[RPBE] Cr at the bcc Mo Σ5 (210)[001] symmetric tilt GB, one segregated atom for every 0.89 nm² of boundary (remark: only its sign in r2SCAN was checked against measurements; the fracture surfaces are metastable): Rice-Wang change in the work of separation per solute atom (negative if embrittling) (solute at its most stable site on either fracture surface) = -0.06 eV